First-principles data

At the PBEsol on r²SCAN+rVV10 geometries level, a free-standing (100) slab of polar orthorhombic (Pca21) ZrO$_{2}$ with 6 cation layers (polar axis c, 1×2 cell, bare, doped with 2 Al for Zr and 1 O vacancy per 51 Å² cell, dopants in the middle layers) (remark: not checked against measurements; includes the doped film's leaving its phase) shows an E$_{sol}$ (α-Al2O3 and m-ZrO$_{2}$ references) of 0.645 eV per Al and a magnitude of the doping-induced change in the vacuum-level step of 0.22 eV.
At the r²SCAN on r²SCAN+rVV10 geometries level, a free-standing (100) film of 6 cation layers cut from polar orthorhombic (Pca21) HfO2 (polar axis c, 1×2 cell, bare, doped with 1 Al for Hf and 1 interstitial H per 51 Å² cell, dopants in the outermost cation layer) (remark: not checked against measurements; the doped film is only metastable) shows an E$_{sol}$ (from α-Al2O3 and H$_{2}$O, releasing m-HfO$_{2}$) of -1.158 eV per Al and an E$_{vac}$ offset change vs. undoped film (dopant-side face − far face) of -0.13 eV.